{"formula": "perovskite ScVO3", "xc": "r²SCAN", "volume [Å³/atom]": 10.2}
{"formula": "L-antimony(III) oxide fluoride", "sg": "Pnma, No. 62", "xc": "rev-vdW-DF2", "density [g/cm³]": 4.97}